Computed values

formula  case  functional  remark  infrared intensity (per cell, field normal to the surface) [km/mol]
α-cristobalite SiO2(101) with 4.9 single silanols per nm²  band of the bend of OH bonded to Si (mixed with the Si-O stretch of OH bonded to Si; the higher in wavenumber of 2 such; 4 modes per cell) at the reacting site after the step Hf-O-H* + HfCl4 → Hf-O-HfCl3* + HCl (earlier: HfCl4 binds at O-H and loses Cl as HCl, then H2O replaces the grafted group's Cl with OH, releasing HCl (three times)), 1.6 nm² cell  rev-vdW-DF2  not checked against measurements; the product may have lower forms  150
H/Si(100)-(2×1) at 1 ML coverage (one H on each dimerized Si)  band of the bend of SiH bonded to three Si (2 modes per cell) at the reacting site before the step Si-H* + SiMe3(NMe2) → Si-SiMe3* + HNMe2, supercell cross-section 1.2 nm²  rev-vdW-DF2  not checked against measurements  0.2